Compound; System; Theory; Remark; Result
hydroxylated hexagonal La2O3(0001), with 10.0 OH per nm²; "reaction O-H* + MoCl5 → O-MoCl4* + HCl at a full inhibitor layer of butanethiol (bound by BuSH + OH* → C4H9S* + H2O; 5.8 per nm²), 1.20 nm² cell, gas at 10 Pa"; transition-state theory on HSE06-D3(BJ)//r²SCAN+rVV10; "not checked against measurements; from a constrained structure, not a true saddle; its electronic state is in doubt; the slab has a lower form; the surface has many forms, and lower ones may exist; with estimated vibrations"; log10 of the rate constant of the reaction from the adsorbed state in s⁻¹ (400 °C) -19.4
amorphous HfO2 with 6.7 OH per nm²; "reaction HfCl4 → HfCl3* + Cl* at a full inhibitor layer of isopropanol (bound by iPrOH + OH* → C3H7O* + H2O; 5.0 per nm²), 1.19 nm² cell"; optB88-vdW//r²SCAN+rVV10; "not checked against measurements; includes a rearrangement of the surface; one patch of a glass that a learned potential made; other bonds change too"; reaction energy (from the separated reactants to the adsorbed products) -0.76 eV
hydroxylated wurtzite ZnO(0001), with 5.6 bridging OH per nm²; "reaction Hf(NEtMe)4 → Hf(NEtMe)3* + NEtMe* (with further changes of bonds; Hf(NEtMe)4 = tetrakis(ethylmethylamido)hafnium), 1.08 nm² cell, gas at 10 Pa"; transition-state theory on r²SCAN+rVV10; "this method missed its lab check on sticking probabilities; crowded by its periodic images; includes a rearrangement of the surface; the polar slab has an unscreened field"; "log10 of the prefactor of the reaction from the adsorbed state in s⁻¹ (250 °C) 13.1; log10 of the rate constant of the reaction from the adsorbed state in s⁻¹ (250 °C) 7.0"
clean ruthenium (0001) surface; "reaction C2H5S* → C2H5* + S* at a full inhibitor layer of diethyl sulfide (bound by Et2S → C2H5S* + C2H5*; 2.5 per nm²), simulation cell cross-section 1.57 nm²"; transition-state theory on rev-vdW-DF2//r²SCAN+rVV10; "r2SCAN+rVV10 missed its lab check on layers' densities and losses; the loss may only thin the layer; the product can fall back, so it assumes a further step that takes 1 s; the products may lie far above their lowest places; with estimated vibrations"; "log10 of the net rate per site in s⁻¹, ignoring competing reactions (150 °C) 4.9; log10 of the net rate per site in s⁻¹, ignoring competing reactions (250 °C) 3.9; log10 of the net rate per site in s⁻¹, ignoring competing reactions (350 °C) 3.2; log10 of the net rate per site in s⁻¹, ignoring competing reactions (450 °C) 2.8"
pristine (100) surface of TiN; "reaction Ru(EtCp)(NC4H4) → C11H12NRu* + H* (by C-H scission, on the surface's metal atoms; Ru(EtCp)(NC4H4) = (ethylcyclopentadienyl)(pyrrolyl)ruthenium) at a full inhibitor layer of aniline (bound by aniline → C6H6N* + ½ H2; 4.5 per nm²), 1.78 nm² slab cell, gas phase at 10 Pa"; transition-state theory on rev-vdW-DF2//r²SCAN+rVV10; "not checked against measurements; from a constrained structure, not a true saddle; its electronic state is in doubt; the inhibitors move aside, over an unknown barrier; with estimated vibrations"; "Arrhenius activation energy of the reaction from the adsorbed state (250 °C) 4.72 eV; log10 of the rate constant of the reaction from the adsorbed state in s⁻¹ (250 °C) -32.3"
clean copper (111) surface; "reaction HfCp(NMe2)3 → Hf(C5H5)(NMe2)2* + NMe2* (HfCp(NMe2)3 = (cyclopentadienyl)tris(dimethylamido)hafnium) at a full inhibitor layer of octylphosphonic acid (bound by OctPO3H2 → PC8H18O3* + ½ H2; 5.4 per nm²), less one molecule per cell,, simulation cell cross-section 1.48 nm²"; rev-vdW-DF2//r²SCAN+rVV10; "not checked against measurements; a surface atom is drawn up, over an unknown barrier; from a constrained structure, not a true saddle; the inhibitors move aside, over an unknown barrier; the reference layer relaxed to a lower form"; "transition-state energy (relative to the separated reactants) 4.40 eV; activation barrier (from the adsorbed state) 4.94 eV; shift of the transition-state energy by the inhibitor (inhibited less uninhibited surface, each at its best site) 4.60 eV"
hydroxylated monoclinic ZrO2(-111), with 4.5 bridging OH per nm², carrying the product of O-H* + Ru(dmpd)2 → O-Ru(dmpd)* + Hdmpd; reaction Ru(dmpd)* + H2 → RuH* + Hdmpd, 1.33 nm² cell; r²SCAN+rVV10; "not checked against measurements; a structure isn't fully relaxed; the precursor's own reaction is doubtful"; "reaction energy (from the separated reactants to the separated products) 3.31 eV; desorption energy of the gaseous product 3.21 eV"
dried amorphous SiO₂ surface exposing strained Si sites (free OH density 1.4 nm⁻²); "reaction O-H* + Ru(tmm)(CO)3 → O-Ru(CO)3(tmm·H)* (Ru(tmm)(CO)3 = tricarbonyl(trimethylenemethane)ruthenium) at a full inhibitor layer of (dimethylamino)trimethylsilane (bound by SiMe3(NMe2) → SiC3H9* + C2H6N*; 0.7 per nm²), simulation cell cross-section 1.45 nm²"; r²SCAN+rVV10; "one patch of a glass that a learned potential made; the slab has a lower form"; "reacting H-C distance at the transition state 1.99 Å; reacting Ru-O distance at the transition state 2.67 Å; reacting O-H distance at the transition state 0.99 Å; reacting Ru-C distance at the transition state 3.18 Å"
clean CoSi₂(111) whose top three atomic planes are Si, Co and Si, in that order; "MoCl5 adsorbed on a full inhibitor layer of (dimethylamino)trimethylsilane (bound by SiMe3(NMe2) → SiC5H14N* + H*; 2.7 per nm²), 1.10 nm² slab cell, gas phase at 10 Pa"; transition-state theory on optB88-vdW//r²SCAN+rVV10; "not checked against measurements; the adsorbed precursor is ionized, so this holds only at about one per cell; with estimated vibrations"; log10 of the equilibrium fractional coverage by the intact molecule, ignoring reactions (400 °C) -4.3
wurtzite CoO(0001) with 5.7 bridging OH per nm² (a model of cobalt's native oxide); "reaction O-H* + MoO2Cl2 → O-MoO2Cl* + HCl at a full inhibitor layer of butylphosphonic acid (bound by BuPO3H2 → PC4H10O3* + H*; 2.8 per nm²), less one molecule per cell,, 1.40 nm² cell"; r²SCAN+rVV10; -; "Bader charge of the reacting O atom at the transition state -1.12 e; Bader charge of the reacting H atom at the transition state 0.52 e; Bader charge of the reacting Mo atom at the transition state 2.64 e; Bader charge of the reacting Cl atom at the transition state -0.61 e"
native oxide of molybdenum, modeled as amorphous MoO₃ with 4.1 OH per nm²; inhibitor layer of bis(dimethylamino)dimethylsilane (bound by SiMe2(NMe2)2 + H* → SiC4H12N* + C2H7N), simulation cell cross-section 1.46 nm²; rev-vdW-DF2//r²SCAN+rVV10; "r2SCAN+rVV10 missed its lab check on layers' densities and losses; one patch of a glass that a learned potential made; this layer may not form"; saturation coverage (until sites run out or further molecules gain over 0.7 eV less than the first) 2.0 molecules per nm²
disordered RuO₂ on Ru(0001) with an OH density of 3.8 nm⁻² (ruthenium native-oxide model); "reaction O-H* + Ru(tmm)(CO)3 → O-Ru(CO)3(tmm·H)* (Ru(tmm)(CO)3 = tricarbonyl(trimethylenemethane)ruthenium) at a full inhibitor layer of acetylacetone (enol) (bound by Hacac + OH* → C5H7O2* + H2O; 2.5 per nm²), simulation cell cross-section 1.57 nm²"; rev-vdW-DF2//r²SCAN+rVV10; "not checked against measurements; its electronic state is in doubt; one patch of a glass that a learned potential made"; "transition-state energy (relative to the separated reactants) 1.35 eV; activation barrier (from the adsorbed state) 2.18 eV; shift of the transition-state energy by the inhibitor (inhibited less uninhibited surface, each at its best site) 1.25 eV; reaction energy (from the separated reactants to the adsorbed products) 0.54 eV"
clean tungsten (110) surface; "reaction [C4H9S]* + Mo(NtBu)2(NMe2)2 → NMe2* + [C4H9S]Mo(NtBu)2(NMe2) (Mo(NtBu)2(NMe2)2 = bis(tert-butylimido)bis(dimethylamido)molybdenum) at a full inhibitor layer of butanethiol (bound by BuSH → C4H9S* + ½ H2; 6.1 per nm²), 1.48 nm² slab cell, gas phase at 10 Pa"; transition-state theory on rev-vdW-DF2//r²SCAN+rVV10; "not checked against measurements; an inhibitor lifts off the surface, over an unknown barrier; from a constrained structure, not a true saddle; the final products' energy is unknown; with estimated vibrations"; "log10 of the net rate per site in s⁻¹, ignoring competing reactions (150 °C) -105.2; log10 of the net rate per site in s⁻¹, ignoring competing reactions (250 °C) -86.3; log10 of the net rate per site in s⁻¹, ignoring competing reactions (350 °C) -73.5"
clean rhodium (111) surface; "reaction [C6H6N]* + Ru(tmm)(CO)3 → [C6H6N]Ru(tmm)(CO)2* + CO (Ru(tmm)(CO)3 = tricarbonyl(trimethylenemethane)ruthenium) at a full inhibitor layer of aniline (bound by aniline → C6H6N* + ½ H2; 3.0 per nm²), 0.99 nm² slab cell, gas phase at 10 Pa"; transition-state theory on rev-vdW-DF2//r²SCAN+rVV10; "not checked against measurements; an unconfirmed saddle; its electronic state is in doubt; r2SCAN+rVV10's magnetism here may be an artefact; with estimated vibrations"; log10 of the rate constant of the reaction from the adsorbed state in s⁻¹ (250 °C) -6.2
amorphous TiO2 with 4.1 OH per nm²; "TiCl4 adsorbed on a full inhibitor layer of (dimethylamino)trimethylsilane (bound by SiMe3(NMe2) + H* → SiC3H9* + C2H7N; 3.4 per nm²), less one molecule per cell,, 1.46 nm² cell"; ωB97M-V//r²SCAN+rVV10; "not checked against measurements; includes a rearrangement of the surface; it binds more strongly between the inhibitors; one patch of a glass that a learned potential made"; molecular adsorption energy (negative if bound) -1.17 eV
bare WC(0001), W-terminated; "reaction Hf(NMe2)4 → Hf(NMe2)3* + NMe2* (Hf(NMe2)4 = tetrakis(dimethylamido)hafnium) at a full inhibitor layer of aniline (bound by aniline → C6H6N* + ½ H2; 3.4 per nm²), simulation cell cross-section 0.88 nm²"; r²SCAN+rVV10; "not checked against measurements; crowded by its periodic images; from a constrained structure, not a true saddle; the layer has a lower form"; activation barrier (from the adsorbed state) 6.72 eV
Si(100)-(2×1) surface with one OH and one H per dimer and all OH groups aligned on one side of the row; "MoCl5 adsorbed on a full inhibitor layer of (dimethylamino)trimethylsilane (bound by SiMe3(NMe2) + H* → SiC3H9* + C2H7N; 3.4 per nm²), less one molecule per cell,, simulation cell cross-section 1.18 nm²"; r²SCAN+rVV10; "not checked against measurements; an electron may have moved between the precursor and the surface"; molecular adsorption energy (negative if bound) -1.16 eV
clean platinum (111) surface; "reaction MoCl5 → MoCl4* + Cl* at a full inhibitor layer of butylphosphonic acid (bound by BuPO3H2 → PC4H10O3* + ½ H2; 4.8 per nm²), 1.67 nm² slab cell, gas phase at 10 Pa"; transition-state theory on rev-vdW-DF2//r²SCAN+rVV10; "not checked against measurements; from a constrained structure, not a true saddle; the final products' energy is unknown; the inhibitors move aside, over an unknown barrier; the top may be a constrained point on the way into the layer; with estimated vibrations"; "log10 of the net rate per site in s⁻¹, ignoring competing reactions (250 °C) -21.0; log10 of the net rate per site in s⁻¹, ignoring competing reactions (400 °C) -16.5; log10 of the net rate per site in s⁻¹, ignoring competing reactions (550 °C) -13.6"
a-Al₂O₃ with a surface OH coverage of 7.2 per nm²; reaction Ru(dmpd)2 → Ru(dmpd)* + dmpd* (Ru(dmpd)2 = bis(2,4-dimethylpentadienyl)ruthenium), simulation cell cross-section 2.22 nm²; ωB97M-V//r²SCAN+rVV10; "not checked against measurements; one patch of a glass that a learned potential made; other bonds change too; the slab has a lower form"; reaction energy (from the separated reactants to the adsorbed products, with the surface annealed) 1.00 eV
amorphous WO3 with 4.1 OH per nm² (a model of tungsten's native oxide), carrying the product of O-H* + Mo(MeCp)(CO)2(NO) → O-Mo(CO)2(NO)* + MeCpH; reaction Mo(CO)2(NO)* + H2 → MoH(CO)2(NO)* + H* (with that H on an atom that held the fragment), 1.46 nm² cell; r²SCAN+rVV10; "one patch of a glass that a learned potential made; the precursor's own reaction is doubtful"; "H-O distance at the transition state (a bond that the reaction forms) 1.04 Å; Mo-H distance at the transition state (a bond that the reaction forms) 1.87 Å; H-H distance at the transition state (a bond that the reaction breaks) 1.42 Å; lower bound on the transition state's imaginary frequency 351 cm-1"
Ge(100)-(2×1), with one H on each dimer atom; reaction Ge-H* + Si2H6 → Ge-SiH3* + SiH4, 1.28 nm² cell; optB88-vdW//r²SCAN+rVV10; "not checked against measurements; other bonds change too"; "reaction energy (from the separated reactants to the adsorbed products) -0.70 eV; reaction energy (from the separated reactants to the separated products) -0.50 eV; desorption energy of the gaseous product 0.20 eV"
clean molybdenum (110) surface; "reaction [C2H5S]* + Mo(CO)6 → [C2H5S]Mo(CO)5* + CO at a full inhibitor layer of diethyl sulfide (bound by Et2S → C2H5S* + C2H5*; 2.6 per nm²), simulation cell cross-section 1.54 nm²"; r²SCAN+rVV10; not checked against measurements; "reaction energy (from the separated reactants to the adsorbed products) 0.02 eV; reaction energy (from the separated reactants to the separated products) 1.02 eV"
β-Si3N4(0001) with 6.0 OH and 6.0 NH per nm², carrying the product of O-H* + Ru(EtCp)(NC4H4) → O-Ru(EtCp)* + pyrrole; H2 adsorbed, 1.50 nm² slab cell, gas phase at 10 Pa; transition-state theory on ωB97M-V//r²SCAN+rVV10; "not checked against measurements; the slab has a lower form"; log10 of the equilibrium fractional coverage by the intact molecule, ignoring reactions (250 °C) -5.3
bare Ta(110); "HfCl4 adsorbed on a full inhibitor layer of aniline (bound by aniline → C6H6N* + ½ H2; 2.4 per nm²), less one molecule per cell,, 1.23 nm² cell"; transition-state theory on r²SCAN+rVV10; "not checked against measurements; with estimated vibrations"; "Arrhenius activation energy of molecular desorption (250 °C) 3.44 eV; log10 of the prefactor of molecular desorption in s⁻¹ (250 °C) 17.9; log10 of the rate constant of molecular desorption in s⁻¹ (150 °C) -23.1; log10 of the rate constant of molecular desorption in s⁻¹ (250 °C) -15.2; log10 of the rate constant of molecular desorption in s⁻¹ (350 °C) -9.9"